Calculations on PbSi<sub>6</sub>C<sub>7</sub> [R3m] (-1.5% equibiaxial strain in (0001)) with RPBE yield a D(E) averaged from about 0.4 eV below to about 0.4 eV above E<sub>F</sub> of 0.039 states/eV per atom.

With PBEsol, we obtain for polar orthorhombic ZrO<sub>2</sub> (remark: doubtful) an electron effective mass m* of 1.91 m₀.